Calculated properties

r2SCAN+rVV10 gives the band of the rock of CH2 bonded to C and Si (mixed with the rock of CH3 bonded to C; one mode per cell) at the reacting site after the step O-H* + Si(nPr)Cl3 → O-Si(nPr)Cl2* + HCl on OH-terminated amorphous SiO2 (4.1 OH nm⁻²) (in-plane cell area of 1.5 nm²) (remark: not checked against measurements; one small patch, and a learned potential made the glass; the product may have lower forms) a surface-normal component of the infrared intensity per cell of 0.1 km/mol.